At the GGA-PBE level, ScAlN₂(010) (#12) (film thickness 4.5 Å) (remark: doubtful: it includes the strain energy of another functional's geometry) shows a γ_surf of 2.89 J m⁻².

At the HSE level, a nanosheet of GeCrTe₃ shows an EA of 4.14 eV.